Simulation summary

At the HSE level, N-site P (P_N) in indium nitride (zero net charge) shows a P–In interatomic distance (3 closest In neighbours) of 2.41 Å, a P–In stretching force constant for the 3 nearest In neighbors of 9.5 eV/Å², a P–In distance (4th nearest In atom) of 2.44 Å and a spring constant along the line from phosphorus to the 4th closest indium atom of 8.4 eV/Å².

At the r²SCAN level, zinc-blende InP (F-43m) shows a P–In interatomic distance (4 closest In neighbours) of 2.58 Å and a P–In stretching force constant for the 4 nearest In neighbors of 5.6 eV/Å².